Q: What does rev-vdW-DF2 give for BOCH(CH2N(CH3)2)(CH3)/Cu(111)?
A: The shortest bond from adsorbate B to surface Cu is 2.04 Å, the B-O bond length within the adsorbate is 1.33 Å, the O-C bond length within the adsorbate is 1.47 Å, the longest C-C bond length within the adsorbate is 1.54 Å and the longest C-N bond length within the adsorbate is 1.48 Å.